Calculated properties

Crystal & Symmetry & Method & ΔE$_f$ [eV per atom] \\
\hline
Th$_2$U$_2$N$_7$ & Fd$\bar{3}$m, #227 & r2SCAN & -1.65 \\
ZrNb$_2$Si & Cmcm, #63 & r2SCAN & -0.51 \\
Gd$_2$O$_2$(CN$_2$) & P6$_3$/mmc, #194 & r2SCAN & -2.31 \\
Sc3RhS6 & R-3 & r2SCAN & -1.71 \\